Simulation summary

crystal, space group, system, functional, remark, result
monoclinic yttrium aluminum hafnium nitride (Y3AlHf2N4), "Cm, no. 8", -, rVV10, -, average DOS within approximately ±0.4 eV of the Fermi level 0.451 states/eV per atom; modulus of rigidity (Hill average) 52.78 GPa; Young's modulus E in the Hill approximation 137.8 GPa; ω_max(Γ) of the simulation cell 549.0 cm^-1; ΔH_mix relative to Al2HfN2 (R-3m) and Y2HfN2 (R-3m) 16.64 meV atom⁻¹; Poisson's ratio (Voigt–Reuss–Hill average) 0.305
tetragonal intermetallic ScTiCo2, "I4/mmm, no. 139", -, DFT (r2SCAN), doubtful, average DOS within approximately ±0.4 eV of the Fermi level 0.405 states/eV per atom; spin polarization P close to the Fermi level 57.23 %; highest spin moment of any atom 1.258 μ_B
monoclinic intermetallic LaSn, "P21/m, no. 11", -, HISS, -, average DOS within approximately ±0.4 eV of the Fermi level 0.566 states/eV per atom
orthorhombic strontium copper sulfide (SrCu3S4), "Cmmm, no. 65", -, LDA+U, -, average DOS within approximately ±0.4 eV of the Fermi level 0.331 states/eV per atom
cubic intermetallic AgAu4Sn, "F-43m, no. 216", -, DFT (r2SCAN), -, average DOS within approximately ±0.4 eV of the Fermi level 0.445 states/eV per atom; ω_max(Γ) of the simulation cell 215.8 cm^-1
tetragonal intermetallic Ir2AgAuSn8, "I4/mmm, no. 139", under +4.5% shear between [001] and [100], DFT (PBEsol), -, average DOS within approximately ±0.4 eV of the Fermi level 0.431 states/eV per atom; elastic strain energy 3.316 meV atom⁻¹; τ_shear 1.019 GPa
tetragonal Ti4SnGeAs2Te4, "I-42m, no. 121", -, DFT-LDA, -, average DOS within approximately ±0.4 eV of the Fermi level 0.569 states/eV per atom
orthorhombic cobalt rhodium arsenide (CoRhAs2), "Pmn21, no. 31", -, DFT (r2SCAN), -, average DOS within approximately ±0.4 eV of the Fermi level 0.518 states/eV per atom; ω_max(Γ) of the simulation cell 298.4 cm^-1; ΔH_mix relative to RhAs (Pnma) and CoAs (Pnma) 42.17 meV atom⁻¹